First-principles data

formula & space group & method & electrons per atom (filled shells, As 4p) & band centre from the Fermi level (filled shells, As 4p) [eV] \\
\hline
hexagonal AsCrFe & P-62m & r²SCAN & 4.1 & -4.50 \\